When an O atom (neighbours Ga at 1.83 Å (which has 4 O), Ga at 1.87 Å (4 O), Zn at 2.07 Å (4 O)) in amorphous Ga-Zn-O with Ga:Zn = 1:1 (undefected host, quenched structure no. 6) is calculated with r²SCAN ΔSCF (remark: not checked against measurements; a learned potential made the glass), the O 1s core-level binding energy shift relative to the O average in the defect-free film is 0.31 eV.
We ran HSE06 ΔSCF on r²SCAN geometries on Y on Ge's site next to a vacancy of O in α-quartz GeO2 [P3121] (charge +1, atom: O with 3 Ge at 1.89 to 1.93 Å, 1.9 Å from the defect) (remark: such values missed their lab check) and found that its change in oxygen 1s binding energy from its perfect-crystal value is 2.41 eV.